B interstitial at the perfect 60° dislocation in elemental silicon (Si) (Fd-3m) (Burgers vector 1/2⟨110⟩, line along ⟨110⟩, glide plane (111), core structure: glide set, with a 5/7 ring and its core atoms paired along the line, one defect per 15.4 Å of line) was studied in dielectric-dependent r2SCAN hybrid on r2SCAN geometries (remark: the same calculation in r2SCAN missed its lab check), where its binding energy to the dislocation (positive = attractive) for a mid-gap Fermi level, charge state -1 at the core and +1 in the bulk equals 2.33 eV.